DFT results

Ca2Al3Si4 in P21, Na substituting for Ca (site 1 of 2), 1 in 8; LDA; electronic DOS in a window of about ±0.4 eV centered on the Fermi energy: 0.348 states/eV per atom
Ta3WIr4 in Pmmm, Au substituting for Ir (next to 4 Ir, 6 Ta and 2 W), 1 in 16; BEEF-vdW; electronic DOS in a window of about ±0.4 eV centered on the Fermi energy: 0.629 states/eV per atom
cubic MgPtCu4 intermetallic in F-43m, no. 216, substitutional indium impurity at the magnesium site, sublattice concentration 1/4; r2SCAN; electronic DOS in a window of about ±0.4 eV centered on the Fermi energy: 0.349 states/eV per atom
trigonal zirconium sulfide Zr2S3 in P-31c, no. 163; HSE03; electronic DOS in a window of about ±0.4 eV centered on the Fermi energy: 0.357 states/eV per atom